A complex of substitutional titanium on the silicon site and nitrogen in an interstitial position in 4H-CSi (4H polytype, charge 0, spin 1/2, on the quasi-cubic site of Si, about Cs symmetry, nucleus: C with 4 Si at 1.85 to 1.90 Å, 2.56 Å from the atom with the most spin, mean of 2 alike) was studied in r2SCAN on HSE06 geometries (remark: in a test radical the isotropic part was over 25% off the all-electron value), where its A_iso(¹³C) equals 21.0 MHz and its dipolar part of the ¹³C hyperfine interaction, (A∥ − A_iso)/2 equals 3.93 MHz.